Al₂As₄SiZn(210) surface [P222₁] by the study of adsorption in HSE06 (starting from r2SCAN's structures) => energy of hydrogen adsorption with the Heyd–Scuseria–Ernzerhof (HSE06) functional -0.25 eV
BC₃Hf₈N₄(011̄2) surface [R3̄m] by the study of adsorption in HSE06 (starting from r2SCAN's structures) => energy of hydrogen adsorption with the Heyd–Scuseria–Ernzerhof (HSE06) functional -0.50 eV, energy of nitrogen adsorption with the Heyd–Scuseria–Ernzerhof (HSE06) functional -0.67 eV, E_ads(H) − E_ads(N) (HSE06) 0.17 eV
Sc3IrS6 [Fdd2], (100) surface, slab: large by the study of adsorption in HSE06 (starting from r2SCAN+rVV10's structures) => energy of hydrogen adsorption with the Heyd–Scuseria–Ernzerhof (HSE06) functional 0.04 eV
AgCaInTl(100) surface [P2₁/m] by the study of adsorption in HSE06 (starting from r2SCAN's structures) => energy of hydrogen adsorption with the Heyd–Scuseria–Ernzerhof (HSE06) functional -0.09 eV, CO adsorption energy (HSE06) -0.61 eV, ΔE_ads(H) − ΔE_ads(CO) (HSE06) 0.51 eV
Al₂CNb₂(0001) surface [P3̄m1] by the study of adsorption in HSE06 (starting from r2SCAN's structures) => energy of hydrogen adsorption with the Heyd–Scuseria–Ernzerhof (HSE06) functional -0.38 eV
LiCu3MgSi2S7 [Cc], (010) surface, slab: large by the study of adsorption in HSE06 (starting from r2SCAN's structures) (remark: at this coverage) => energy of hydrogen adsorption with the Heyd–Scuseria–Ernzerhof (HSE06) functional -0.17 eV
Mo5Ga [P-3m1], (0001) surface by the study of adsorption in HSE06 (starting from r2SCAN's structures) => energy of hydrogen adsorption with the Heyd–Scuseria–Ernzerhof (HSE06) functional -0.59 eV, energy of nitrogen adsorption with the Heyd–Scuseria–Ernzerhof (HSE06) functional -1.54 eV, E_ads(H) − E_ads(N) (HSE06) 0.96 eV
MnO₆Ti₂(110) surface [P4₂/mnm] by the study of adsorption in HSE06 (starting from r2SCAN's structures) => energy of hydrogen adsorption with the Heyd–Scuseria–Ernzerhof (HSE06) functional -2.75 eV
Hf5NbSi10As2 [P21/m], (100) surface by the study of adsorption in HSE06 (starting from r2SCAN's structures) => energy of hydrogen adsorption with the Heyd–Scuseria–Ernzerhof (HSE06) functional -0.33 eV, OH adsorption energy (HSE06) 0.19 eV, ΔE_ads(H) − ΔE_ads(OH) (HSE06) -0.53 eV
CaK₂O₄Sn(100) surface [I4̄] by the study of adsorption in HSE06 (starting from r2SCAN's structures) => energy of hydrogen adsorption with the Heyd–Scuseria–Ernzerhof (HSE06) functional 0.03 eV
Al₂CTa₃(110) surface [P4₁32] by the study of adsorption in HSE06 (starting from r2SCAN's structures) => energy of hydrogen adsorption with the Heyd–Scuseria–Ernzerhof (HSE06) functional -1.36 eV, energy of nitrogen adsorption with the Heyd–Scuseria–Ernzerhof (HSE06) functional -1.95 eV, E_ads(H) − E_ads(N) (HSE06) 0.59 eV
OsPd8Au3Sn12 [P2/m], (031) surface by the study of adsorption in HSE06 (starting from r2SCAN's structures) => energy of hydrogen adsorption with the Heyd–Scuseria–Ernzerhof (HSE06) functional -0.48 eV, energy of sulfur adsorption with the Heyd–Scuseria–Ernzerhof (HSE06) functional -0.26 eV, E_ads(H) − E_ads(S) (HSE06) -0.22 eV
AsBaCu₄S₂(102) surface [P4/mmm] by the study of adsorption in HSE06 (starting from r2SCAN's structures) => energy of hydrogen adsorption with the Heyd–Scuseria–Ernzerhof (HSE06) functional 0.39 eV, CH₃ adsorption energy (HSE06) 1.07 eV, ΔE_ads(H) − ΔE_ads(CH₃) (HSE06) -0.68 eV
C₄N₂ScTi₅(101̄4) surface [P3̄m1] by the study of adsorption in HSE06 (starting from r2SCAN's structures) => energy of hydrogen adsorption with the Heyd–Scuseria–Ernzerhof (HSE06) functional -0.53 eV, energy of chlorine adsorption with the Heyd–Scuseria–Ernzerhof (HSE06) functional -1.41 eV, E_ads(H) − E_ads(Cl) (HSE06) 0.88 eV
Pd₄Sn(121) surface [I4/m] by the study of adsorption in HSE06 (starting from r2SCAN's structures) => energy of hydrogen adsorption with the Heyd–Scuseria–Ernzerhof (HSE06) functional -0.63 eV, energy of sulfur adsorption with the Heyd–Scuseria–Ernzerhof (HSE06) functional -1.06 eV, E_ads(H) − E_ads(S) (HSE06) 0.43 eV
orthorhombic barium titanium oxide(010) surface by the study of adsorption in HSE06 (starting from r2SCAN's structures) => energy of hydrogen adsorption with the Heyd–Scuseria–Ernzerhof (HSE06) functional 0.09 eV
shandite Ni₃Pb₂S₂(0001) surface by the study of adsorption in HSE06 (starting from r2SCAN's structures) => energy of hydrogen adsorption with the Heyd–Scuseria–Ernzerhof (HSE06) functional -0.17 eV, CO adsorption energy (HSE06) -0.89 eV, ΔE_ads(H) − ΔE_ads(CO) (HSE06) 0.71 eV
BiCu₃Se₄(102) surface [I4̄2m] by the study of adsorption in HSE06 (starting from r2SCAN's structures) => energy of hydrogen adsorption with the Heyd–Scuseria–Ernzerhof (HSE06) functional -0.31 eV, energy of sulfur adsorption with the Heyd–Scuseria–Ernzerhof (HSE06) functional 0.81 eV, E_ads(H) − E_ads(S) (HSE06) -1.13 eV
CuInSe₄Si(100) surface [I4̄] by the study of adsorption in HSE06 (starting from r2SCAN+rVV10's structures) => energy of hydrogen adsorption with the Heyd–Scuseria–Ernzerhof (HSE06) functional 0.59 eV
B₂₀CaMo₄Sn₃Zr₈(0001) surface [R3̄m] by the study of adsorption in HSE06 (starting from r2SCAN's structures) => energy of hydrogen adsorption with the Heyd–Scuseria–Ernzerhof (HSE06) functional 0.57 eV, CO adsorption energy (HSE06) -0.42 eV, ΔE_ads(H) − ΔE_ads(CO) (HSE06) 0.99 eV
Sr4SiTeSe [I212121], (001) surface, slab: large by the study of adsorption in HSE06 (starting from r2SCAN+rVV10's structures) (remark: at this coverage) => energy of hydrogen adsorption with the Heyd–Scuseria–Ernzerhof (HSE06) functional -0.32 eV
BaMnO₂(0001) surface [P3₁21] by the study of adsorption in HSE06 (starting from r2SCAN's structures) => energy of hydrogen adsorption with the Heyd–Scuseria–Ernzerhof (HSE06) functional -0.91 eV
Al₃Ti₂(001) surface [C2/m] by the study of adsorption in HSE06 (starting from r2SCAN's structures) => energy of hydrogen adsorption with the Heyd–Scuseria–Ernzerhof (HSE06) functional -0.25 eV, energy of nitrogen adsorption with the Heyd–Scuseria–Ernzerhof (HSE06) functional -1.20 eV, E_ads(H) − E_ads(N) (HSE06) 0.95 eV
Ni₃Sn₈(001) surface [P4/mmm] by the study of adsorption in HSE06 (starting from r2SCAN's structures) => energy of hydrogen adsorption with the Heyd–Scuseria–Ernzerhof (HSE06) functional 0.43 eV